Computed values

Calculations on MoO2Cl2 adsorbed on a full inhibitor layer of butanethiol (bound by BuSH + OH* → C4H9S* + H2O; 3.0 per nm²) on hydroxylated m-ZrO₂(-111) with 4.5 × 10¹⁴ bridging OH/cm² (1.33 nm² cell) with ωB97M-V//r2SCAN+rVV10 (remark: not checked against measurements) yield a molecular E_ads, negative for exothermic adsorption of -2.18 eV. With HSE06-D3(BJ)//r2SCAN+rVV10, we obtain for the reaction CoCp(CO)2 → Co(CO)2* + C5H5* (CoCp(CO)2 = dicarbonyl(cyclopentadienyl)cobalt) on amorphous HfO2 with 6.7 OH per nm² (1.19 nm² cell) (remark: not checked against measurements; one patch of a glass that a learned potential made) a reaction energy to the adsorbed products, relative to the separated reactants of 0.23 eV. Calculations on tricarbonyl(2,3-dimethylbutadiene)ruthenium adsorbed on TiN(111), with a full layer of NH in the places of the next N (0.93 nm² cell, gas at 10 Pa) with transition-state theory on optB88-vdW//r2SCAN+rVV10 (remark: not checked against measurements) yield a log10 of the equilibrium fractional coverage by the intact molecule at 250 °C, ignoring reactions of -7.5. Calculations on the reaction Ru(dmbd)(CO)2* + H2 → RuH(CO)2(dmbd·H)* on amorphous MoO3 with 4.1 OH per nm² (a model of molybdenum's native oxide), carrying the product of Ru(dmbd)(CO)3 → Ru(dmbd)(CO)2* + CO (1.46 nm² cell, gas at 10 Pa) with transition-state theory on r2SCAN+rVV10 (remark: not checked against measurements; from a constrained structure, not a true saddle; its electronic state is in doubt; one patch of a glass that a learned potential made; the precursor's own reaction is doubtful; the product can fall back, so it assumes a further step that takes 1 s; with estimated vibrations) yield a log10 of the site-normalised net rate (s⁻¹) at 150 °C, parallel reactions not considered of -7.1, a log10 of the site-normalised net rate (s⁻¹) at 250 °C, parallel reactions not considered of -7.8, a log10 of the site-normalised net rate (s⁻¹) at 350 °C, parallel reactions not considered of -8.2 and a log10 of the site-normalised net rate (s⁻¹) at 450 °C, parallel reactions not considered of -8.6. Calculations on the reaction HfCp2Cl2 → C10H9Cl2Hf* + H* (by C-H scission; HfCp2Cl2 = dichlorobis(cyclopentadienyl)hafnium) at a full inhibitor layer of butanethiol (bound by BuSH → C4H9S* + ½ H2; 6.1 per nm²), less one molecule per cell, on bare W(110) (1.48 nm² cell, gas at 10 Pa) with transition-state theory on optB88-vdW//r2SCAN+rVV10 (remark: not checked against measurements; assumes that the H is carried off; the inhibitors move aside, over an unknown barrier; the reference layer relaxed to a lower form; with estimated vibrations) yield a log10 of the site-normalised net rate (s⁻¹) at 150 °C, parallel reactions not considered of -25.0, a log10 of the site-normalised net rate (s⁻¹) at 250 °C, parallel reactions not considered of -20.6 and a log10 of the site-normalised net rate (s⁻¹) at 350 °C, parallel reactions not considered of -17.6. With transition-state theory on rev-vdW-DF2//r2SCAN+rVV10, we obtain for the reaction Ru(tmm)(CO)3 → C7H5O3Ru* + H* (by C-H scission, and then H2O leaves to the gas; Ru(tmm)(CO)3 = tricarbonyl(trimethylenemethane)ruthenium) at a full inhibitor layer of (dimethylamino)trimethylsilane (bound by SiMe3(NMe2) + H* → SiC3H9* + C2H7N; 2.8 per nm²) on model of the native oxide film on cobalt, wurtzite CoO(0001) with bridging OH at a surface density of 5.7 nm⁻² (1.40 nm² cell, gas at 10 Pa) (remark: not checked against measurements; an unconfirmed saddle; this method nearly closes the oxide's gap; with estimated vibrations) a log10 of the site-normalised net rate (s⁻¹) at 150 °C, parallel reactions not considered of -38.5, a log10 of the site-normalised net rate (s⁻¹) at 250 °C, parallel reactions not considered of -30.6 and a log10 of the site-normalised net rate (s⁻¹) at 350 °C, parallel reactions not considered of -25.2. With transition-state theory on optB88-vdW//r2SCAN+rVV10, we obtain for the reaction Al(iBu)3 → C12H26Al* + H* (by C-H scission; Al(iBu)3 = triisobutylaluminium) at a full inhibitor layer of butanethiol (bound by BuSH → C4H9S* + ½ H2; 5.7 per nm²) on Ru (0001), bare (1.57 nm² cell, gas at 10 Pa) (remark: not checked against measurements; from a constrained structure, not a true saddle; the inhibitors move aside, over an unknown barrier; with estimated vibrations) a kB T² d ln k/dT for the reaction from the adsorbed state at 250 °C of 3.77 eV, a log10(k/s⁻¹) from the adsorbed state at 250 °C of -23.4 and a log10 of the reactive uptake coefficient at 250 °C of -34.4. Calculations on the initial uptake of tricarbonyl(trimethylenemethane)ruthenium with no inhibitor on pristine Ta(110) compared to a-SiO₂ with a surface OH density of 4.1 per nm² (precursor at 10 Pa) with transition-state theory on r2SCAN+rVV10 (no better than guessing on published processes) (remark: this method missed its lab check on sticking probabilities; first steps on ideal surfaces, not a film's selectivity; one patch of a glass that a learned potential made; the limits are for a further step that takes 1 s or no time; the reference surface relaxed to a lower form; the slab has a lower form; this approach missed its lab check on selectivity; uptake on Ta(110) may be too high) yield a lower bound on log10 of the ratio of uptake rates, Ta(110) to SiO₂, at 250 °C of 7.3, a lower bound on log10 of the ratio of uptake rates, Ta(110) to SiO₂, at 350 °C of 7.0, an upper limit of log10 of the uptake rate on Ta(110) over that on SiO₂ at 250 °C of 8.8 and an upper limit of log10 of the uptake rate on Ta(110) over that on SiO₂ at 350 °C of 10.3. Calculations on the reaction MoO2(acac)2 → C10H13MoO6* + H* (by C-H scission, on the surface's metal atoms; MoO2(acac)2 = bis(acetylacetonato)dioxomolybdenum) on clean distorted cubic-phase TaN(100) (1.54 nm² cell, gas at 10 Pa) with transition-state theory on optB88-vdW//r2SCAN+rVV10 (remark: r2SCAN+rVV10 missed its lab check on sticking probabilities; a structure isn't fully relaxed; crowded by its periodic images; its electronic state is in doubt; other bonds change too; the adsorbed molecule has a nearly broken bond; the ideal slab's distortion is peculiar to this cell) yield a kB T² d ln k/dT for the reaction from the adsorbed state at 250 °C of 0.33 eV and a log10(k/s⁻¹) from the adsorbed state at 250 °C of 8.8. With transition-state theory on r2SCAN+rVV10 (no better than guessing on published processes), we obtain for the initial uptake of (cyclopentadienyl)tris(dimethylamido)hafnium with no inhibitor on pristine Cu(100) compared to a-SiO₂ with a surface OH density of 4.1 per nm² (precursor at 10 Pa) (remark: this method missed its lab check on sticking probabilities; first steps on ideal surfaces, not a film's selectivity; one patch of a glass that a learned potential made; the slab has a lower form; this approach missed its lab check on selectivity; uptake on Cu(100) may be too high) a log10[uptake rate on Cu(100) / uptake rate on SiO₂] at 150 °C of 0.0 and a log10[uptake rate on Cu(100) / uptake rate on SiO₂] at 250 °C of -0.1. Calculations on trihydrido(trimethylamine)aluminium adsorbed on a full inhibitor layer of butanethiol (bound by BuSH → C4H9S* + ½ H2; 6.1 per nm²) on Cu (111), bare (1.48 nm² cell) with optB88-vdW//r2SCAN+rVV10 (remark: not checked against measurements) yield a molecular E_ads, negative for exothermic adsorption of -0.40 eV. Calculations on the reaction O-H* + MoOCl4 → O-MoOCl3* + HCl on amorphous InGaZnO₄ with 6.9 OH per 100 Å² of surface (1.16 nm² cell) with rev-vdW-DF2//r2SCAN+rVV10 (remark: not checked against measurements; one patch of a glass that a learned potential made; other bonds change too; the slab has a lower form) yield a ΔE, separated reactants → separated products of -1.27 eV. With RPBE//r2SCAN+rVV10, we obtain for an inhibitor layer of aniline (bound by aniline → C6H6N* + ½ H2) on Mo(110) + (2×1)-O(3-fold hollow) at θ = 1/2 (1.82 nm² cell) (remark: r2SCAN+rVV10 missed its lab check on layers' densities and losses) a ΔE per molecule added, θ = 0 → 0.6 nm⁻² of 0.36 eV. Calculations on the reaction Ru(dmpd)* + H2 → RuH* + Hdmpd on amorphous Si3N4 with 4.3 NH2 and 4.3 NH per nm², carrying the product of N-H* + Ru(dmpd)2 → N-Ru(dmpd)* + Hdmpd (1.16 nm² cell) with r2SCAN+rVV10 (remark: one patch of a glass that a learned potential made; the precursor's own reaction is doubtful; the saddle covers only part of the step; the slab has a lower form) yield a H–C separation at the saddle point for the bond that forms of 1.65 Å, a Ru–H separation at the saddle point for the bond that forms of 1.63 Å, a H-H distance at the transition state, for a bond that the reaction breaks of 1.72 Å and a lower bound on the magnitude of the imaginary vibrational frequency at the transition state of 679 cm⁻¹. With transition-state theory on optB88-vdW//r2SCAN+rVV10, we obtain for the reaction O-[C4H12NSi]* + Mo(NMe2)4 → O-Mo(NMe2)3* + [C4H12NSi]NMe2 (Mo(NMe2)4 = tetrakis(dimethylamido)molybdenum) at a full inhibitor layer of bis(dimethylamino)dimethylsilane (bound by SiMe2(NMe2)2 + H* → SiC4H12N* + C2H7N; 2.1 per nm²), less one molecule per cell, on amorphous SiO₂ with 4.1 OH per 100 Å² of surface (1.45 nm² cell, gas at 10 Pa) (remark: not checked against measurements; an unconfirmed saddle; one patch of a glass that a learned potential made; the reference layer relaxed to a lower form; the slab has a lower form; with estimated vibrations) a log10(k/s⁻¹) from the adsorbed state at 250 °C of -8.6. With transition-state theory on optB88-vdW//r2SCAN+rVV10, we obtain for the reaction Ru(tmm)(CO)3 → Ru(tmm)(CO)2* + CO* (Ru(tmm)(CO)3 = tricarbonyl(trimethylenemethane)ruthenium) on bare (100) face of TiC (1.21 nm² cell, gas at 10 Pa) (remark: r2SCAN+rVV10 missed its lab check on sticking probabilities; a lower, reacted state exists) a log10(k/s⁻¹) from the adsorbed state at 250 °C of 5.4.